Simulation summary

TiTaSi2, (010)-oriented slab, about 10 Å thick (on the ordered crystal's own axes), with V for the outermost Ta / DFT-PBEsol / vacuum work function 4.3 eV
VO2, (100)-oriented slab, about 11 Å thick / DFT-PBEsol / vacuum work function 5.7 eV
NiP (010) (Pbca), 10.3 Å film / RPBE / vacuum work function 5.0 eV
WTaN2 (11-20) (P3m1), 7.5 Å film / DFT (LDA) / vacuum work function 4.2 eV
ordered PtGe0.5Si0.5 (010) (P2_1/m), 7.4 Å film / DFT-PBE / vacuum work function 4.7 eV
Nb (111) (Im-3m), 6.7 Å film / optB88-vdW / vacuum work function 3.8 eV; vs measured: work function 4.36 eV (bcc, single crystal, (111) face)
CuAg2Sb (100) (Pmn2_1), 9.2 Å film / DFT-PBEsol / vacuum work function 4.4 eV
NiFe2 (110) (I4/mmm), 5.3 Å film / DFT-PBE / vacuum work function 4.5 eV
ScSb3Se2Te4, Sb-site Sn (Sn_Sb) (site 2 of 3) in a sheet, 1 in 6 / DFT-r2SCAN (remark: doubtful) / vacuum work function 4.9 eV
Ni2CoFe3 (110) (Pmmm), 6.2 Å film / DFT-PBE / vacuum work function 4.9 eV
face-centered cubic Ba (111), 10.7 Å film / DFT-r2SCAN / vacuum work function 2.3 eV; vs measured: Ba (Im-3m): work function 2.5 eV (value at 0 K)
NaBi (P4/mmm), (101) surface, 14.1 Å film / LDA+SOC / vacuum work function 3.6 eV
CuAu I (110), 10.0 Å film / DFT-PBEsol / vacuum work function 4.9 eV
In, (110)-oriented slab, about 15 Å thick / DFT (LDA) / vacuum work function 4.1 eV
GeBi2Te4, neutral Bi monovacancy (V_Bi) (site 2 of 2) in a sheet, under +1% of biaxial strain in its plane, 28-atom cell / DFT-PBEsol (remark: doubtful) / vacuum work function 5.2 eV
MgZn2-type Al2Hf (10-10), 13.5 Å film / DFT-PBE / vacuum work function 3.6 eV